DFT results

- tetragonal hafnium monosulfide (I4_1md): hybrid DFT (HSE06) volume per atom 17 Å3/atom
- rhombohedral Ba2BiNbO6 (R-3): optB88-vdW volume per atom 16 Å3/atom
- trigonal Be3Zn3S5Se (P3m1), biaxially strained by +1% in the (0001) plane: r²SCAN+D3(BJ) calculated energy gap 2.7 eV
- tetragonal LaAg2Ga2 (I4/mmm): SevenNet-l3i5 (machine-learned potential) (remark: doubtful: it relaxed to a cell whose proportions differ from the given one's by over 8%) min. optical phonon freq. at Γ (imag. as negative) 68.43 cm^-1